{"formula": "zinc-blende gallium phosphide", "sg": "F-43m, No. 216", "case": "interstitial hydrogen next to a nitrogen dopant on a phosphorus site, charge 0, spin 1/2, about C3v symmetry, nucleus: P with 4 Ga at 2.33 to 2.36 Å, 2.33 Å from the atom with the most spin, mean of 3 alike", "xc": "PBEsol on HSE06 geometries", "remark": "the isotropic part lacks core polarization; in a test radical the isotropic part was over 25% off the all-electron value", "isotropic hfcc a(³¹P) [MHz]": 43.9, "dipolar ³¹P hyperfine coupling T (A∥ = A_iso + 2T) [MHz]": 12.2}